Calculated properties

1. Sr2Pt2Bi (space group C2/c): r²SCAN+rVV10 states at Fermi level with spin-orbit coupling 0.49 per eV per atom
2. LaBi (space group Fm-3m): r²SCAN+rVV10 interband ε2 (0.5 eV) 4.7, interband ε2 (0.75 eV) 12, interband ε2 (1 eV) 12, interband ε2 (1.25 eV) 13, interband ε2 (1.5 eV) 12, interband ε2 (2 eV) 9.7
3. HfRh3Al2 (space group P4/mmm): r2SCAN meta-GGA electrons per atom (filled shells, Hf 5d) 2.8, band centre from the Fermi level (filled shells, Hf 5d) -2.81 eV, electrons per atom (filled shells, Rh 4d) 8.4, band centre from the Fermi level (filled shells, Rh 4d) -3.05 eV, electrons per atom (filled shells, Al 3p) 2.1, band centre from the Fermi level (filled shells, Al 3p) -4.20 eV
4. CsTmMo2O8 (space group P-3m1): r2SCAN meta-GGA electrons per atom (filled shells, O 2p) 4.8, band centre from the valence band top (filled shells, O 2p) -1.52 eV
5. BaIn2Sb2 (space group P63/mmc): r²SCAN+rVV10 states at the Fermi level 0.002 per eV per atom
6. Y12MgCu6 (space group Im-3): r2SCAN meta-GGA colour CIELAB (L*) 79, colour CIELAB (a*) 2, colour CIELAB (b*) 1, colour CIELAB (C*) 2
7. Sc6AuAs2Se3 (space group C2/m): r2SCAN meta-GGA states at Fermi level with spin-orbit coupling 0.41 per eV per atom
8. AlIrCl6 (space group C2): r²SCAN+rVV10 energy of formation -1.3 eV per atom
9. Sr7SnN6 (space group Pbcn): r2SCAN meta-GGA electrons per atom (filled shells, Sn 5s) 1.0, band centre from the valence band top (filled shells, Sn 5s) -7.79 eV, electrons per atom (filled shells, Sn 5p) 1.3, band centre from the valence band top (filled shells, Sn 5p) -2.66 eV, electrons per atom (filled shells, N 2p) 4.7, band centre from the valence band top (filled shells, N 2p) -0.99 eV
10. PdSe2I6 (space group P-1): r²SCAN+rVV10 electrons per atom (filled shells, Pd 4d) 9.1, band centre from the valence band top (filled shells, Pd 4d) -2.43 eV, electrons per atom (filled shells, Se 4p) 4.0, band centre from the valence band top (filled shells, Se 4p) -3.75 eV, electrons per atom (filled shells, I 5p) 5.1, band centre from the valence band top (filled shells, I 5p) -2.10 eV
11. Ni5AlSi (space group P4/mmm): r2SCAN meta-GGA states at the Fermi level 0.65 per eV per atom
12. Y3Cu2 (space group P4/mbm): r2SCAN meta-GGA calculated band gap 0.0 eV
13. YPd4Au (space group F-43m): r2SCAN meta-GGA field gradient Vzz (Y) 0.00 ×10²¹ V/m², field gradient Vzz (Pd) -3.53 ×10²¹ V/m², field gradient's asymmetry (Pd) 0.00, quadrupole coupling size (Pd) 56.4 MHz, highest NQR line (Pd) 16.9 MHz, field gradient Vzz (Au) 0.00 ×10²¹ V/m²
14. Ba2CdNpO6 (space group P21/c): HSE06 hybrid DFT calculated band gap 3.7 eV
15. perovskite rubidium manganese trifluoride: r²SCAN+U largest spin moment within a sphere 4.26 μB
16. Sr2Pt2Si (space group C2/c): r2SCAN meta-GGA elastic constant (C11) 123 GPa, elastic constant (C12) 51.1 GPa, elastic constant (C13) 55.1 GPa, elastic constant (C22) 101 GPa, elastic constant (C23) 48.5 GPa, elastic constant (C33) 133 GPa